Calculated properties

* YBiO3 in R-3, (0001) surface, 19.7 Å film: PBEsol surface energy 1.08 J/m²
* K2Ag2GeSe4 in Fddd, (010) surface, 13.7 Å film: PET-OMAD-S (machine-learned potential) surface energy 0.24 J/m²
* ZrTi3N4 in I4/mmm, (100) surface, 8.6 Å film: PBEsol surface energy 1.47 J/m²
* K3Sb2 in C2/c, (110) surface, 6.4 Å film: PET-OMAD-S (machine-learned potential) surface energy 0.13 J/m²
* YMnFeSi2 in I-4m2, (100) surface, 7.7 Å film: mBEEF (remark: doubtful: it includes the strain energy of another functional's geometry) surface energy 2.03 J/m²
* ZnInAsTe in R3m, (11-20) surface, 8.6 Å film: LDA (remark: doubtful: it includes the strain energy of another functional's geometry) surface energy 0.57 J/m²
* cubic IrMnTaTi (110) in F-43m, No. 216, film thickness 4.3 Å: rMS-RPBEl (remark: doubtful: it includes the strain energy of another functional's geometry) surface energy 2.34 J/m²
* tetragonal Al5Ir4Ti (110) in P4/mmm, No. 123, film thickness 4.2 Å: HSE06 (remark: doubtful: it includes the strain energy of another functional's geometry) surface energy 2.32 J/m²
* tetragonal AlCa2Sr (110) in P4/mmm, No. 123, film thickness 8.0 Å: HSE06 (remark: doubtful: it includes the strain energy of another functional's geometry) surface energy 0.47 J/m²
* monoclinic Mo3W2Nb2 (100) in C2/m, No. 12, film thickness 5.0 Å: HSE06 (remark: doubtful: it includes the strain energy of another functional's geometry) surface energy 3.42 J/m²
* tetragonal Sc4CSn2 (001) in I4/mmm, No. 139, film thickness 22.2 Å: PBEsol surface energy 0.69 J/m²
* tetragonal BiZnSrSb (100) in I4/mmm, No. 139, film thickness 9.0 Å: PBEsol surface energy 0.53 J/m²